Calculated properties

tetragonal niobium molybdenum sulfide (Nb4MoS4) [I4/m]
functional: DFT-r2SCAN
calculated density: 6.49 g cm⁻³
cohesive energy (E_coh): 5.74 eV/atom
total density of states (TDOS) at EF: 0.394 per eV per atom

La4Mg7Ge6 [C2/m], (001) surface
functional: DFT-r2SCAN
surface energy: 0.92 J/m^2